First-principles data

PBEsol+D3(BJ) run on Ca2In2O5 (space group Ima2) finished: volume per atom = 13.9 A^3/atom